Q: What does HSE06 + spin-orbit coupling give for holes in Ca2Bi2O2S3 (space group C2/m)?
A: The S at carrier concentration 1e+18 cm⁻³ and T = 300 K is 486 uV/K, the S at carrier concentration 1e+19 cm⁻³ and T = 300 K is 291 uV/K, the S at carrier concentration 1e+20 cm⁻³ and T = 300 K is 118 uV/K and the S at carrier concentration 1e+21 cm⁻³ and T = 300 K is 41 uV/K.

Q: What does r²SCAN give for ErScS3 (space group Pnma)?
A: The Er-projected ⟨ω_ph⟩ is 92 cm^-1, the Sc-projected ⟨ω_ph⟩ is 222 cm^-1 and the S-projected ⟨ω_ph⟩ is 238 cm^-1.

Q: What does r²SCAN give for SrHgGeSe4 (space group Ama2)?
A: The powder SHG coefficient is 19.9 pm/V, the largest nonlinear optical coefficient d with fundamental and second harmonic polarised in the same direction is 30.2 pm/V and the Miller coefficient is 0.104 pm/V.

Task: estimate the r²SCAN result for Li2ZrTeO6 (space group R3).
Answer: ordinary index of refraction n_o (E ⊥ c) 1.979 and refractive index for light polarized along the c axis 2.019